Calculated properties

1. cubic LaAlO3: WC (remark: doubtful: it includes the strain energy of another functional's geometry) ΔHf -3.4 eV atom⁻¹; vs experimental value: La2Al2O6 (R-3c): formation enthalpy -3588 kJ/mol (298 K)
2. NiAs-type TiAs in P63/mmc, NiAs-type input structure: PET-OMat-S (machine-learned potential) ΔHf -0.9 eV atom⁻¹